Task: estimate the HSE06 result for the S–Zr complex (S_{O}–Zr_{Hf}) in monoclinic hafnium(IV) oxide (ground-state structure at each charge state q) (remark: the supercell may bias an open shell's anisotropy; not checked against measurements).
Answer: ΔE^f (q = -1, E_F = E_v, hydrostatic, ΔV/V_0 = -1.5%) 133 meV, ΔE^f (q = -1, E_F = E_v, hydrostatic, ΔV/V_0 = +1.5%) -144 meV, change in defect formation energy at -2% biaxial strain in the (001) plane for charge state -1, with the Fermi level at the VBM 709 meV, change in defect formation energy at +2% biaxial strain in the (001) plane for charge state -1, with the Fermi level at the VBM -624 meV, formation energy change ΔE_form at the VBM for defect charge -1 (uniaxial stress ∥ [100], -1% strain) 64 meV and formation energy change ΔE_form at the VBM for defect charge -1 (uniaxial stress ∥ [100], +1% strain) -74 meV

Task: estimate the HSE06 result for P on In's site next to Sn on In's site in zinc-blende InP in F-43m (in its lowest form at each charge) (remark: the pair may not be bound).
Answer: ΔE^f (q = +3, E_F = E_v, hydrostatic, ΔV/V_0 = -1.5%) -57 meV, ΔE^f (q = +3, E_F = E_v, hydrostatic, ΔV/V_0 = +1.5%) 53 meV, ΔE_f at -2% biaxial strain in the (001) plane, lowest-energy defect orientation, q = +3, E_F = E_VBM 129 meV, ΔE_f at +2% biaxial strain in the (001) plane, lowest-energy defect orientation, q = +3, E_F = E_VBM 430 meV, formation energy at -1% strain under [110] uniaxial stress relative to the unstrained crystal, charge state +3, energetically most favourable orientation, Fermi level at the valence band maximum 131 meV and formation energy at +1% strain under [110] uniaxial stress relative to the unstrained crystal, charge state +3, energetically most favourable orientation, Fermi level at the valence band maximum 111 meV

Task: estimate the HSE06 result for the Be–Ti complex (Be_{Al}–Ti_{Al}) in 2H-aluminium nitride (ground-state structure at each charge state q) (remark: not checked against measurements).
Answer: ΔE^f (q = -1, E_F = E_v, hydrostatic, ΔV/V_0 = -1.5%) 5 meV, ΔE^f (q = -1, E_F = E_v, hydrostatic, ΔV/V_0 = +1.5%) -10 meV, change in defect formation energy at -2% biaxial strain in the (001) plane for charge state -1, with the Fermi level at the VBM 302 meV, change in defect formation energy at +2% biaxial strain in the (001) plane for charge state -1, with the Fermi level at the VBM -367 meV, formation energy at -1% strain under [100] uniaxial stress relative to the unstrained crystal, charge state -1, energetically most favourable orientation, Fermi level at the valence band maximum 50 meV and formation energy at +1% strain under [100] uniaxial stress relative to the unstrained crystal, charge state -1, energetically most favourable orientation, Fermi level at the valence band maximum -72 meV

Q: What does HSE06 give for the B–Ga complex (B_{Si}–Ga_{Si}) in 4H-carborundum (ground-state structure at each charge state q) (remark: the pair may not be bound; not checked against measurements)?
A: The ΔE^f (q = -2, E_F = E_v, hydrostatic, ΔV/V_0 = -1.5%) is -34 meV, the ΔE^f (q = -2, E_F = E_v, hydrostatic, ΔV/V_0 = +1.5%) is 29 meV, the change in defect formation energy at -2% biaxial strain in the (001) plane for charge state -2, with the Fermi level at the VBM is -260 meV, the change in defect formation energy at +2% biaxial strain in the (001) plane for charge state -2, with the Fermi level at the VBM is -133 meV, the formation energy at -1% strain under [100] uniaxial stress relative to the unstrained crystal, charge state -2, energetically most favourable orientation, Fermi level at the valence band maximum is -159 meV and the formation energy at +1% strain under [100] uniaxial stress relative to the unstrained crystal, charge state -2, energetically most favourable orientation, Fermi level at the valence band maximum is -66 meV.